monoclinic Hf4ZrSc3Si4Ge4 [Cm] was studied in RPBE (remark: doubtful: it includes the strain energy of another functional's geometry), where its E_mix (ref. HfZrSiGe and HfScSiGe, both Pmn21) equals 0.266 meV atom⁻¹.